Simulation summary

the reaction Rh(C2H4)2(Cp)* + O* → Rh(cyclo[CCHCHCHCH])(C2H4)2* + OH* on Rh(111) was studied in harmonic transition-state theory on RPBE//rev-vdW-DF2 (remark: an adsorbate's ring lies on the surface, and has nearly left its metal), where its base-10 logarithm of the per-site reverse rate constant in s⁻¹ at 300 °C and unit coverages equals -2.2.
Within harmonic transition-state theory on RPBE//rev-vdW-DF2, SiH<sub>3</sub>CH<sub>3</sub>* → CH<sub>3</sub>* + SiH<sub>3</sub>* on TaSi<sub>2</sub>(10-12) with Si termination and a N(CH<sub>3</sub>)<sub>2</sub> precoverage of 3.9 per nm² (cell cross-section 1.53 nm^2) (remark: the surface itself rearranges; the layer rearranges into a higher form than its reference, and a lower one may exist; only an estimate, as no saddle converged) is found to have a base-10 logarithm of the per-site reverse rate constant in s⁻¹ at 300 °C and unit coverages of -9.2.
Within harmonic transition-state theory on RPBE//rev-vdW-DF2, the reaction TaCp(CO)4* → Ta(cyclo[CCHCHCHCH])(CO)4* + H* on N-terminated ε-TaN(10-11) (remark: an adsorbate's ring lies on the surface, and has nearly left its metal; a lower path, on which other bonds change too, may exist) is found to have a base-10 logarithm of the per-site reverse rate constant in s⁻¹ at 300 °C and unit coverages of 0.4.
the reaction SiI3OCH3* → SiI2OCH3* + I* on Si-terminated HfSi(210) (axes b < c < a) was studied in harmonic transition-state theory on RPBE//rev-vdW-DF2 (remark: it probably has a faster way to split), where its base-10 logarithm of the per-site reverse rate constant in s⁻¹ at 300 °C and unit coverages equals 5.9 and its log10 γ at 300 °C, γ = reaction probability per gas-surface collision equals 0.0.
Within harmonic transition-state theory on r2SCAN+rVV10//rev-vdW-DF2, SiH<sub>3</sub>CH<sub>3</sub>* dissociation into SiH<sub>2</sub>CH<sub>3</sub>* and H* on Si-terminated Mo<sub>3</sub>Si(110) with 17.7 preadsorbed F atoms per nm² (cell cross-section 1.35 nm^2) (remark: the same calculation in rev-vdW-DF2 missed its lab check on clean surfaces' barriers; the surface itself rearranges; the layer rearranges into a higher form than its reference, and a lower one may exist; an adsorbed state may be short-lived) is found to have a base-10 logarithm of the per-site reverse rate constant in s⁻¹ at 300 °C and unit coverages of 0.8.
the reaction AlH(CH3)2* → Al(CH3)2* + H* on Al-terminated γ-TiAl(110) precovered with 8.8 Cl per nm² (1.37 nm² cell) was studied in harmonic transition-state theory on rev-vdW-DF2 (remark: this method missed its lab check on clean surfaces' barriers; the surface itself rearranges; the layer rearranges into a lower form than its reference; an adsorbed state may be short-lived; the layer has a lower arrangement that the search missed; counts from the reactant's rearranged layer; the top may be too high, as its layer is in a higher form than the reactant's; the search may have missed a lower arrangement of the layer; may include a further rebuilding of the surface; the layer is metastable), where its base-10 logarithm of the per-site reverse rate constant in s⁻¹ at 300 °C and unit coverages equals 6.6.
Within harmonic transition-state theory on rev-vdW-DF2, HI dissociation (HI* → H* + I*) on Al<sub>3</sub>Ta(110), Al terminated, at an I precoverage of 6.5 per nm² (cell cross-section 1.4 nm^2) (remark: this method missed its lab check on clean surfaces' barriers; the surface itself rearranges; the layer rearranges into a lower form than its reference; the layer rearranges into a higher form than its reference, and a lower one may exist; an adsorbed state may be short-lived; the layer has a lower arrangement that the search missed; the products may have a lower form, or attract) is found to have a base-10 logarithm of the per-site reverse rate constant in s⁻¹ at 300 °C and unit coverages of 5.4.
the reaction Ni(tmeda)Cl2* + Al(CH3)3* → Ni(tmeda)Cl* + Al(CH3)3Cl* on Ni(111) (tmeda: tetramethylethylenediamine) was studied in harmonic transition-state theory on rev-vdW-DF2 (remark: this method missed its lab check on barriers; a bond is so stretched that an adsorbate may be little more than its pieces; the path may rise further; only an estimate, as no saddle converged), where its base-10 logarithm of the per-site reverse rate constant in s⁻¹ at 300 °C and unit coverages equals 5.2.